crystal, space group, functional, refractive index anisotropy (Δn), optical index n, experiment
monoclinic Li₅NbO₅, "C2/m, #12", "r2SCANh, of the electrons alone, at long wavelengths", 0.087, 1.860, -
LiNbO3-type MgSnO₃, -, "r2SCANh, of the electrons alone, at long wavelengths", 0.007, 1.891, -
monoclinic Ba₂SiTe₄, "P2₁/m, #11", "HSE06, of the electrons alone, at long wavelengths", 0.074, 2.462, -
trigonal K₃V₃O₈, "P3̄m1, #164", "HSE06, on the structure from r2SCAN+U, of the electrons alone, at long wavelengths", 0.075, 1.892, -
GeO2, I-43m, "r2SCAN, of the electrons alone, at long wavelengths", 0.000, 1.501, "GeO2 (hexagonal, P3121): size of the birefringence 0.04; GeO2 (quartz, P3121): refractive index 1.735"
cubic In₃AlSb₄, "P4̄3m, #215", "HSEsol, of the electrons alone, at long wavelengths", 0.000, 3.519, -
cubic Mg₃CdS₄, "P4̄3m, #215", "HSEsol, of the electrons alone, at long wavelengths", 0.000, 2.035, -
orthorhombic Bi₃InO₆, "Cmc2₁, #36", "r2SCANh, of the electrons alone, at long wavelengths", 0.017, 2.317, -
rhombohedral NaSmS₂, "R3̄m, #166", "HSEsol, of the electrons alone, at long wavelengths", 0.266, 2.205, -
tetragonal CdBe₄Te₅, "I4̄m2, #119", "HSEsol, of the electrons alone, at long wavelengths", 0.036, 2.648, -
monoclinic Ba₃V₄O₁₃, "C2/c, #15", "r2SCANh, of the electrons alone, at long wavelengths", 0.048, 1.790, -
monoclinic Sr₂Cu(OH)₆, "P2₁/c, #14", "HSE06, on the structure from r2SCAN+U, of the electrons alone, at long wavelengths", 0.034, 1.712, -
half-Heusler ScRhTe, -, "r2SCANh, of the electrons alone, at long wavelengths", 0.000, 3.689, -
tetragonal VO(PO₄), "P4/n, #85", "r2SCAN, of the electrons alone, at long wavelengths", 0.282, 2.062, -
monoclinic K₄NaNb₅O₁₅, "Pm, #6", "r2SCANh, of the electrons alone, at long wavelengths", 0.159, 2.139, -
trigonal CuScS₂, "P3m1, #156", "r2SCANh, of the electrons alone, at long wavelengths", 0.018, 2.851, -
trigonal Tl₆TeS₂, "P31m, #157", "r2SCAN, of the electrons alone, at long wavelengths", 0.075, 3.585, -
Lu2Zr2O7, C2/m, "PBE0, of the electrons alone, at long wavelengths", 0.058, 1.835, -
Li2MnTi3O8, P31c, "HSE06, on the structure from r2SCAN+U, of the electrons alone, at long wavelengths", 0.232, 2.074, -
triclinic NiV₂O₆, -, "HSE06, on the structure from r2SCAN+U, of the electrons alone, at long wavelengths", 0.175, 2.242, -
monoclinic K₂W₂O₇, "P2₁/c, #14", "r2SCANh, of the electrons alone, at long wavelengths", 0.232, 1.904, -
orthorhombic Gd₂GaSbO₇, "Imma, #74", "HSE06, on the structure from r2SCAN, of the electrons alone, at long wavelengths", 0.030, 1.996, -
cubic Ba₃SrO₄, "Pm3̄m, #221", "r2SCANh, of the electrons alone, at long wavelengths", 0.000, 1.909, -
trigonal AlGeO₃, "P3̄1m, #162", "HSE06, of the electrons alone, at long wavelengths", 0.083, 1.790, -
trigonal La₃Ga₅GeO₁₄, "P3, #143", "r2SCAN, of the electrons alone, at long wavelengths", 0.005, 1.951, -
monoclinic SrCa(O₂)₂, "C2, #5", "r2SCANh, of the electrons alone, at long wavelengths", 0.150, 1.729, -
monoclinic YBiO₄, "P2₁/c, #14", "r2SCANh, of the electrons alone, at long wavelengths", 0.103, 2.202, -
monoclinic Cu₂ZnSiTeSe₃, "Cm, #8", "r2SCANh, of the electrons alone, at long wavelengths", 0.108, 2.821, -
Zn₂SiO₄-II, -, "r2SCANh, of the electrons alone, at long wavelengths", 0.019, 1.759, "Zn2SiO4 (rhombohedral, R-3): size of the birefringence 0.02; Zn2SiO4 (willemite, R-3): refractive index 1.69 (at 589 nm, single value listed)"
cubic BaSr₃O₄, "Pm3̄m, #221", "PBE0, of the electrons alone, at long wavelengths", 0.000, 1.855, -
kesterite Ag₂ZnGeS₄, "I4̄, #82", "r2SCAN, of the electrons alone, at long wavelengths", 0.055, 2.546, -
Cd2Ge7O16, P-4b2, "HSE06, of the electrons alone, at long wavelengths", 0.014, 1.831, -